Simulation summary

When KPbFe2I8 (P1) is calculated with r²SCAN+U+rVV10, the electron effective mass at 5° from the b axis is 5.0 mₑ and the electron effective mass m_e* at 18° to [101̄] is 24 mₑ.